amorphous Al0.57Si0.33Y0.1O1.67 by r2SCAN+rVV10 (remark: a learned potential made the glass; this method failed its lab check; its conductivities tend to be low) => Allen-Feldman thermal conductivity (600 K) 1.32 W/(m K)
amorphous Ti0.44Si0.33Ta0.23O2.12 by r2SCAN+rVV10 (remark: a learned potential made the glass; this method failed its lab check; its conductivities tend to be low) => Allen-Feldman thermal conductivity (100 K) 0.384 W/(m K), Allen-Feldman thermal conductivity (150 K) 0.530 W/(m K), Allen-Feldman thermal conductivity (200 K) 0.635 W/(m K), Allen-Feldman thermal conductivity (250 K) 0.714 W/(m K), Allen-Feldman thermal conductivity (400 K) 0.857 W/(m K), Allen-Feldman thermal conductivity (500 K) 0.908 W/(m K)
amorphous Ta0.55Hf0.45O2.27 by r2SCAN+rVV10 (remark: a learned potential made the glass; this method failed its lab check; its conductivities tend to be low) => Allen-Feldman thermal conductivity (100 K) 0.373 W/(m K), Allen-Feldman thermal conductivity (150 K) 0.502 W/(m K), Allen-Feldman thermal conductivity (200 K) 0.598 W/(m K), Allen-Feldman thermal conductivity (250 K) 0.670 W/(m K), Allen-Feldman thermal conductivity (400 K) 0.795 W/(m K), Allen-Feldman thermal conductivity (500 K) 0.836 W/(m K)
amorphous Hf71Al29 oxynitride with 30% N by r2SCAN+rVV10 (remark: a learned potential made the glass; this method failed its lab check; its conductivities tend to be low) => Allen-Feldman thermal conductivity (600 K) 0.988 W/(m K)
amorphous Zn76Sn18Ga6 oxide by r2SCAN+rVV10 (remark: a learned potential made the glass; this method failed its lab check; its conductivities tend to be low) => Allen-Feldman thermal conductivity (100 K) 0.465 W/(m K), Allen-Feldman thermal conductivity (150 K) 0.595 W/(m K), Allen-Feldman thermal conductivity (200 K) 0.682 W/(m K), Allen-Feldman thermal conductivity (250 K) 0.742 W/(m K), Allen-Feldman thermal conductivity (400 K) 0.831 W/(m K), Allen-Feldman thermal conductivity (500 K) 0.858 W/(m K)
amorphous In14Te86 by r2SCAN+rVV10 (remark: a learned potential made the glass; this method failed its lab check; its conductivities tend to be low) => Allen-Feldman thermal conductivity (600 K) 0.141 W/(m K)
amorphous As37Se63 by r2SCAN+rVV10 (remark: a learned potential made the glass; this method failed its lab check; its conductivities tend to be low) => Allen-Feldman thermal conductivity (600 K) 0.151 W/(m K)
amorphous Si-H (18 at.% H, balance Si, ρ = 2.341 g/cm³) by r2SCAN+rVV10 (remark: a learned potential made the glass; this method failed its lab check; its conductivities tend to be low) => Allen-Feldman thermal conductivity (600 K) 0.702 W/(m K)
amorphous silicon lanthanum oxynitride (La/(Si+La) = 0.22, N/(N+O) = 0.35) by r2SCAN+rVV10 (remark: a learned potential made the glass; this method failed its lab check; its conductivities tend to be low) => Allen-Feldman thermal conductivity (600 K) 0.950 W/(m K)
non-crystalline Ta₁₃.₉Al₇.₄Zr₅.₈Hf₅.₂O₆₇.₇ by r2SCAN+rVV10 (remark: a learned potential made the glass; this method failed its lab check; its conductivities tend to be low) => Allen-Feldman thermal conductivity (600 K) 0.903 W/(m K)
amorphous Si76Zr15Al9 oxide by r2SCAN+rVV10 (remark: a learned potential made the glass; the cells have voids; this method failed its lab check; its conductivities tend to be low) => Allen-Feldman thermal conductivity (100 K) 0.406 W/(m K), Allen-Feldman thermal conductivity (150 K) 0.554 W/(m K), Allen-Feldman thermal conductivity (200 K) 0.655 W/(m K), Allen-Feldman thermal conductivity (250 K) 0.728 W/(m K), Allen-Feldman thermal conductivity (400 K) 0.861 W/(m K), Allen-Feldman thermal conductivity (500 K) 0.910 W/(m K)
amorphous Zn0.77Ge0.13W0.1O1.33 by r2SCAN+rVV10 (remark: a learned potential made the glass; this method failed its lab check; its conductivities tend to be low) => Allen-Feldman thermal conductivity (100 K) 0.417 W/(m K), Allen-Feldman thermal conductivity (150 K) 0.527 W/(m K), Allen-Feldman thermal conductivity (200 K) 0.597 W/(m K), Allen-Feldman thermal conductivity (250 K) 0.644 W/(m K), Allen-Feldman thermal conductivity (400 K) 0.717 W/(m K), Allen-Feldman thermal conductivity (500 K) 0.739 W/(m K)
amorphous silicon aluminum oxynitride (Al/(Si+Al) = 0.41, N/(N+O) = 0.59) by r2SCAN+rVV10 (remark: a learned potential made the glass; this method failed its lab check; its conductivities tend to be low) => Allen-Feldman thermal conductivity (600 K) 1.66 W/(m K)
amorphous Ge0.17As0.28Se0.55 by r2SCAN+rVV10 (remark: a learned potential made the glass; this method failed its lab check; its conductivities tend to be low) => Allen-Feldman thermal conductivity (100 K) 0.129 W/(m K), Allen-Feldman thermal conductivity (150 K) 0.137 W/(m K), Allen-Feldman thermal conductivity (200 K) 0.141 W/(m K), Allen-Feldman thermal conductivity (250 K) 0.143 W/(m K), Allen-Feldman thermal conductivity (400 K) 0.145 W/(m K), Allen-Feldman thermal conductivity (500 K) 0.145 W/(m K)
amorphous As0.31Te0.5Se0.19 by r2SCAN+rVV10 (remark: a learned potential made the glass; this method failed its lab check; its conductivities tend to be low) => Allen-Feldman thermal conductivity (100 K) 0.125 W/(m K), Allen-Feldman thermal conductivity (150 K) 0.129 W/(m K), Allen-Feldman thermal conductivity (200 K) 0.131 W/(m K), Allen-Feldman thermal conductivity (250 K) 0.132 W/(m K), Allen-Feldman thermal conductivity (400 K) 0.133 W/(m K), Allen-Feldman thermal conductivity (500 K) 0.133 W/(m K)
amorphous Ag0.25Ge0.09Te0.66 by r2SCAN+rVV10 (remark: a learned potential made the glass; this method failed its lab check; its conductivities tend to be low) => Allen-Feldman thermal conductivity (100 K) 0.160 W/(m K), Allen-Feldman thermal conductivity (150 K) 0.166 W/(m K), Allen-Feldman thermal conductivity (200 K) 0.168 W/(m K), Allen-Feldman thermal conductivity (250 K) 0.169 W/(m K), Allen-Feldman thermal conductivity (400 K) 0.171 W/(m K), Allen-Feldman thermal conductivity (500 K) 0.171 W/(m K)
amorphous Zn57Mg20Ga14Al9 oxide by r2SCAN+rVV10 (remark: a learned potential made the glass; this method failed its lab check; its conductivities tend to be low) => Allen-Feldman thermal conductivity (600 K) 0.942 W/(m K)
amorphous In0.35Sn0.35Mg0.3O1.53 by r2SCAN+rVV10 (remark: a learned potential made the glass; this method failed its lab check; its conductivities tend to be low) => Allen-Feldman thermal conductivity (100 K) 0.423 W/(m K), Allen-Feldman thermal conductivity (150 K) 0.579 W/(m K), Allen-Feldman thermal conductivity (200 K) 0.690 W/(m K), Allen-Feldman thermal conductivity (250 K) 0.767 W/(m K), Allen-Feldman thermal conductivity (400 K) 0.885 W/(m K), Allen-Feldman thermal conductivity (500 K) 0.920 W/(m K)
amorphous C48B42Si10 at 2.847 g/cm³ by r2SCAN+rVV10 (remark: a learned potential made the glass; the glass is under strong stress; this method failed its lab check; its conductivities tend to be low) => Allen-Feldman thermal conductivity (600 K) 2.38 W/(m K)
amorphous Al75La25 oxide by r2SCAN+rVV10 (remark: a learned potential made the glass; this method failed its lab check; its conductivities tend to be low) => Allen-Feldman thermal conductivity (100 K) 0.426 W/(m K), Allen-Feldman thermal conductivity (150 K) 0.636 W/(m K), Allen-Feldman thermal conductivity (200 K) 0.794 W/(m K), Allen-Feldman thermal conductivity (250 K) 0.909 W/(m K), Allen-Feldman thermal conductivity (400 K) 1.10 W/(m K), Allen-Feldman thermal conductivity (500 K) 1.16 W/(m K)
amorphous Si0.61Zr0.21Ge0.18O2 by r2SCAN+rVV10 (remark: a learned potential made the glass; this method failed its lab check; its conductivities tend to be low) => Allen-Feldman thermal conductivity (600 K) 0.787 W/(m K)
amorphous silicon oxynitride (N/(N+O) = 0.13) by r2SCAN+rVV10 (remark: a learned potential made the glass; this method failed its lab check; its conductivities tend to be low) => Allen-Feldman thermal conductivity (600 K) 1.22 W/(m K)
amorphous Ta67Bi17Si16 oxide by r2SCAN+rVV10 (remark: a learned potential made the glass; this method failed its lab check; its conductivities tend to be low) => Allen-Feldman thermal conductivity (100 K) 0.329 W/(m K), Allen-Feldman thermal conductivity (150 K) 0.437 W/(m K), Allen-Feldman thermal conductivity (200 K) 0.516 W/(m K), Allen-Feldman thermal conductivity (250 K) 0.575 W/(m K), Allen-Feldman thermal conductivity (400 K) 0.677 W/(m K), Allen-Feldman thermal conductivity (500 K) 0.712 W/(m K)
amorphous silicon aluminum strontium oxynitride (Al/(Si+Al+Sr) = 0.33, Sr/(Si+Al+Sr) = 0.09, N/(N+O) = 0.5) by r2SCAN+rVV10 (remark: a learned potential made the glass; this method failed its lab check; its conductivities tend to be low) => Allen-Feldman thermal conductivity (100 K) 0.438 W/(m K), Allen-Feldman thermal conductivity (150 K) 0.676 W/(m K), Allen-Feldman thermal conductivity (200 K) 0.855 W/(m K), Allen-Feldman thermal conductivity (250 K) 0.987 W/(m K), Allen-Feldman thermal conductivity (400 K) 1.22 W/(m K), Allen-Feldman thermal conductivity (500 K) 1.30 W/(m K)